Computed values

According to r²SCAN+SOC, a neutral Si vacancy in Ta2VC2Si [I4mm] (30-atom cell, from the pure elements) has a formation enthalpy of 1.2 eV.
According to PET-OMAD-S (machine-learned potential), a neutral zinc vacancy defect (site 1 of 3) in CdHg₃Zn₄Te₈ (cadmium mercury zinc telluride) [Pmm2, #25] (32-atom supercell, referenced to the pure elements) has a formation enthalpy of 1.9 eV.
At the HSE06 hybrid DFT level, a neutral S-on-Mn antisite in Mn2SCl2 [C2/m] (30-atom cell, from the pure elements) (remark: doubtful: it includes the strain energy of another functional's geometry) shows a formation enthalpy of 5.7 eV.
At the r²SCAN+SOC level, a neutral ruthenium vacancy defect in intermetallic La₂RuPd [Fm3̄m, #225] (32-atom supercell, referenced to the pure elements) shows a formation enthalpy of -0.1 eV.
At the r2SCAN meta-GGA level, neutral antisite bismuth on the scandium sublattice (site 2 of 2) in Sc₂BiTe (scandium bismuth telluride) [R3m, #160] (28-atom supercell, referenced to the pure elements) shows a formation enthalpy of 3.3 eV.
At the DFT-LDA level, a neutral C interstitial in Pd3AgZn [C2/m] (30-atom cell, from the pure elements) (remark: doubtful: it includes the strain energy of another functional's geometry) shows a formation enthalpy of 1.4 eV.
According to SevenNet-l3i5 (machine-learned potential), a neutral Cu interstitial in Pd3CuO6 [Cmmm] (30-atom cell, from the pure elements) has a formation enthalpy of 0.1 eV.
At the r2SCAN meta-GGA level, neutral antisite calcium on the copper sublattice (4-fold site) in Ca₂Cu₃ZnGe₄ (calcium copper zinc germanide) [P4̄m2, #115] (30-atom supercell, referenced to the pure elements) shows a formation enthalpy of 0.8 eV.